First-principles data

Within optPBE-vdW, Cd1 Hg3 Te5 Zn1 (space group C2) is found to have a calculated E_gap (HOMO-LUMO) of 0.000 eV.
F1 O4 P1 V1 (space group P-1) was studied in PBE0-1/3, where its calculated E_gap (HOMO-LUMO) equals 4.670 eV and its largest on-site spin moment equals 0.871 μB.